Formula	Case	Method	Remark	Bader charge of Rh (ground state) [e]	Bader charge of Rh (with the core hole, counting its charge) [e]
bare Rh(111) surface	surface Rh atom (bonded to 9 Rh, and to C of the adsorbate; 0.1 Å above the adsorbate-free surface's top heavy atom) beside reacted ZnEt2 (split into C2H5Zn (on Rh) and C2H5 (on Rh)), surface concentration Γ = 1.01 nm⁻²	r2SCAN on r2SCAN+rVV10 geometries	other products may be lower	0.06	-0.07